Simulation summary

According to rev-vdW-DF2, MoO(CH2CHCH2) adsorbed on Mo(321) has a Mo–O bond length in the adsorbate of 2.03 Å.

At the rev-vdW-DF2 level, surface-bound MoOI4 on (10-11)-oriented hexagonal MoSi2 with silicon termination shows a Mo–O bond length in the adsorbate of 2.31 Å.